Co substituting for Rh in Rh2In9 (P21/c) (1 in 8) was studied in GGA-PBEsol, where its substitution energy equals 1.2 eV.

Substitutional Sn on the Al site (site 3 of 3) in tetragonal Ag4Al3 (I4mm, No. 107) (1 of 15 replaced) was studied in MACE-MPA-0 (machine-learned potential), where its substitution energy equals 0.6 eV.

Substitutional Y on the W site in hexagonal tungsten disilicide (1 of 9 replaced) was studied in HSE (remark: doubtful: it includes the strain energy of another functional's geometry), where its substitution energy equals 1.5 eV.

Within SG4, substitutional Hg on the Zn site in tetragonal MgCdZn2S4 (I-42m, No. 121) (1 of 8 replaced) is found to have a substitution energy of 1.3 eV.

Within MACE-MPA-0 (machine-learned potential), Br substituting for Cl in CuH3NCl (I213) (1 in 8) is found to have a substitution energy of 0.4 eV.

Substitutional Se on the S site (5-fold site) in orthorhombic BaLaAgS3 (Cmcm, No. 63) (1 of 18 replaced) was studied in SOGGA (remark: doubtful: it includes the strain energy of another functional's geometry), where its substitution energy equals 0.2 eV.

Within rev-vdW-DF2, substitutional Si on the Ga site in rhombohedral Mg2PtGaO6 (R3, No. 146) (1 of 4 replaced) (remark: doubtful: it includes the strain energy of another functional's geometry) is found to have a substitution energy of -2.9 eV.

Within MACE-MPA-0 (machine-learned potential), substitutional Se on the Bi site in monoclinic Cu2BiO4 (C2/c, No. 15) (1 of 4 replaced) is found to have a substitution energy of 2.6 eV.

Zn substituting for Ag in AgAlTe2 (I-42d) (1 in 8) was studied in PET-OMat-S (machine-learned potential), where its substitution energy equals 0.2 eV.

Within r²SCAN, substitutional Y on the Ru site in K2NiF4-type distrontium ruthenate (1 of 5 replaced) is found to have a substitution energy of -5.4 eV.

Substitutional Ta on the Nb site in 1T-niobium disulfide (1 of 9 replaced) was studied in mBEEF (remark: doubtful: it includes the strain energy of another functional's geometry), where its substitution energy equals -0.1 eV.

Within r²SCAN, substitutional Pd on the Ni site in hexagonal LaIr3Ni2 (P6/mmm, No. 191) (1 of 12 replaced) is found to have a substitution energy of 0.2 eV.